Calculated properties

## tetragonal BaZnPF(100) (space group P4/nmm, no. 129), film 4.2 angstroms in thickness
r²SCAN results
CBM depth below vacuum: 2.68 eV

## trigonal In2GaAs2Sb(11-20) (space group P3m1, no. 156), film 4.3 angstroms in thickness
r2SCAN+D4 results
CBM depth below vacuum: 3.61 eV

## scheelite-type hafnium germanate(001), film 5.3 angstroms in thickness
revPBE results
CBM depth below vacuum: 3.89 eV

## chalcopyrite silver indium ditelluride(110), film 9.3 angstroms in thickness
GGA-PBEsol results
CBM depth below vacuum: 4.26 eV

## monoclinic lanthanum orthotantalate(010) (space group P2/c, no. 13), film 17.0 angstroms in thickness
r²SCAN results
CBM depth below vacuum: 2.63 eV

## orthorhombic zirconium nitride bromide (space group Pmmn, no. 59), 2D form, 2L
DFT-LDA results
CBM depth below vacuum: 4.65 eV

## cubic scandium(III) nitride(110), film 6.4 angstroms in thickness
GGA-PBE results
CBM depth below vacuum: 2.52 eV

## GaAlN2 (space group P4/mmm), (110) surface, 4.1 Å film
GGA-PBEsol results
CBM depth below vacuum: 3.35 eV